Simulation summary

CdZnO2 (P-4m2), +1.2% biaxial strain in the (001) plane / LDA / lowest q = 0 optical phonon frequency ν<sub>opt</sub> (minus sign if imaginary): 96.79 cm^-1
Ga4PAs2Sb (P3m1) / r2SCAN / lowest q = 0 optical phonon frequency ν<sub>opt</sub> (minus sign if imaginary): 39.71 cm^-1